Compound, Symmetry, Theory, ΔE_f [eV/atom]
B2Mo2Pd, #59, r²SCAN, -0.4
Al4GdNd3O12, #6, r²SCAN, -3.6
PdSSn, #29, r2SCAN+rVV10, -0.6
NiB36N36, C2/m, r2SCAN+rVV10, -1.4